DFT results

carbon on oxygen's site with extra hydrogen near the interface of amorphous SiO2 on amorphous InGaZnO4, model 2, a-SiO2 side of interface 1, d = 1.7 Å by DFT-HSE06 (remark: one site in one model; the passivant doesn't stay bonded at the defect; its depth differs with its charge; not checked against measurements) → Eb(H) at constant q = +2 (vs. free H atom, Eb > 0 means bound) 3.29 eV
Ti on Zn's site with added H near the interface of amorphous HfO2 on amorphous InGaZn4O7, 2.0 Å into the amorphous InGaZn4O7 from interface 1 by HISS (remark: one site in one model; an unsure charge correction; not checked against measurements) → detachment energy of hydrogen as a free atom when the Fermi level lies at the valence band edge of amorphous InGaZn4O7 6.02 eV, energy required to remove the H atom to a free atom, with the Fermi level at midgap of amorphous InGaZn4O7 4.33 eV, binding energy of H relative to a free H atom (positive if bound), Fermi level at the CBM of amorphous InGaZn4O7 2.63 eV
an O vacancy with added H near the interface of amorphous Al2O3 on amorphous InGaZn4O7, 0.4 Å into the amorphous Al2O3 from interface 2 by DFT-r2SCAN (remark: one site in one model; the passivant doesn't stay bonded at the defect; includes a wider rearrangement of the stack; not checked against measurements) → Eb(H) at constant q = +1 (vs. free H atom, Eb > 0 means bound) 3.82 eV
W substituting for Ga, with H added, near the a-Al2O3/a-InGa3Zn2O8 interface, a-InGa3Zn2O8 side of interface 1, d = 0.6 Å by DFT-HSE06 (remark: one site in one model; includes a wider rearrangement of the stack; the passivant doesn't stay bonded at the defect; not checked against measurements) → Eb(H) at constant q = +3 (vs. free H atom, Eb > 0 means bound) 1.87 eV
Al substituting for In, with H added, near the a-HfO2/a-In3GaZn2O8 interface, a-In3GaZn2O8 side of interface 1, d = 6.9 Å by DFT-HSE06 (remark: one site in one model; includes a wider rearrangement of the stack; not checked against measurements) → detachment energy of hydrogen as a free atom when the Fermi level lies at the valence band edge of amorphous In3GaZn2O8 5.59 eV, energy required to remove the H atom to a free atom, with the Fermi level at midgap of amorphous In3GaZn2O8 4.45 eV, binding energy of H relative to a free H atom (positive if bound), Fermi level at the CBM of amorphous In3GaZn2O8 3.32 eV
SiO2 on Si0.75Ge0.25(110) strained to Si, Si dangling bond (backed by three Si, a centre of the Pb family) with added H near the interface, 1.0 Å into the Si0.75Ge0.25 from interface 1 by DFT-HSE06 (remark: one site in one model; a lower structure may be missing; this method missed its lab check) → Eb(H) at constant q = 0 (vs. free H atom, Eb > 0 means bound) 3.43 eV, hydrogen binding energy referenced to the free atom (Fermi energy at the Si0.75Ge0.25 valence-band maximum, positive if favourable) 3.43 eV, binding energy with respect to free atomic hydrogen for a mid-gap Fermi level in Si0.75Ge0.25 (positive means favourable) 3.43 eV, E_bind(H) (isolated-atom reference, exothermic positive, EF = E_CBM of Si0.75Ge0.25) 3.18 eV
an O vacancy with added H near the interface of amorphous Al2O3 on amorphous InGaZnO4, 2.5 Å into the amorphous InGaZnO4 from interface 2 by DFT-r2SCAN (remark: one site in one model; a nearby site is lower; a lower state of another sort isn't counted; the passivant doesn't stay bonded at the defect; not checked against measurements) → Eb(H) at constant q = +1 (vs. free H atom, Eb > 0 means bound) 3.98 eV
Si substituting for In, with H added, near the a-Al2O3/a-In3GaZn2O8 interface, a-In3GaZn2O8 side of interface 1, d = 2.3 Å by DFT-r2SCAN (remark: one site in one model; includes a wider rearrangement of the stack; not checked against measurements) → detachment energy of hydrogen as a free atom when the Fermi level lies at the valence band edge of amorphous In3GaZn2O8 4.44 eV, energy required to remove the H atom to a free atom, with the Fermi level at midgap of amorphous In3GaZn2O8 3.85 eV, binding energy of H relative to a free H atom (positive if bound), Fermi level at the CBM of amorphous In3GaZn2O8 3.26 eV
•Si≡O3 center with H added close to the SiO2/4H-SiC{0001} interface, depth 4.6 Å in a-SiO2 from interface 1, on Si-face 4H-SiC (0001) by DFT-HSE06 (remark: one site in one model; a lower structure may be missing; this method missed its lab check) → Eb(H) at constant q = 0 (vs. free H atom, Eb > 0 means bound) 4.24 eV, binding energy of H relative to the gas-phase atom (Fermi energy at the valence-band maximum of 4H-SiC, positive if favourable) 2.18 eV, binding energy with respect to free atomic hydrogen for a mid-gap Fermi level in 4H-SiC (positive means favourable) 3.75 eV, E_bind(H) (isolated-atom reference, exothermic positive, EF = E_CBM of 4H-SiC) 4.21 eV
Si₂N dangling-bond center near the Si(001)–Si3N4 interface after H addition, in the silicon, 0.7 Å away from interface 1 by DFT-r2SCAN (remark: one site in one model; a lower structure may be missing; the same calculation in HSE06 missed its lab check) → BE relative to gas-phase atomic H (EF − EV = 0 in Si, positive = favorable binding) 3.91 eV, E_bind (isolated H atom reference, EF = EV + Eg/2 of Si, > 0 if bound) 3.53 eV, H detachment energy to a free atom (electron chemical potential at the Si conduction band bottom, positive if bound) 3.15 eV
Si dangling bond (backed by three N) with added H near the interface of SiO2 on Si3N4 (model 2), a-Si3N4 side of interface 1, d = 5.4 Å by DFT-HSE06 (remark: one site in one model; a lower structure may be missing; not checked against measurements) → Eb(H) at constant q = 0 (vs. free H atom, Eb > 0 means bound) 3.66 eV, detachment energy of hydrogen as a free atom when the Fermi level lies at the valence band edge of amorphous Si3N4 1.86 eV
a regular Si-Si bond with added H near the interface of nitrided SiO2 on Si(001), 1.2 Å into the Si from interface 1 by DFT-r2SCAN (remark: one site in one model; not checked against measurements) → BE relative to gas-phase atomic H (EF − EV = 0 in Si, positive = favorable binding) 2.18 eV, E_bind (isolated H atom reference, EF = EV + Eg/2 of Si, > 0 if bound) 1.80 eV, H detachment energy to a free atom (electron chemical potential at the Si conduction band bottom, positive if bound) 1.78 eV
V_O–H complex near the a-Al2O3/bixbyite In2O3(001) interface, 2.4 Å inside the bixbyite In2O3 layer, measured from interface 1 by DFT-r2SCAN (remark: one site in one model; the passivant doesn't stay bonded at the defect; its depth differs with its charge; not checked against measurements) → H binding energy (relative to the isolated atom, positive means bound) with the electron chemical potential at the VBM of In2O3 (bixbyite) 4.26 eV, binding energy relative to an isolated H atom with the Fermi level at midgap of bixbyite In2O3 (positive = bound) 3.42 eV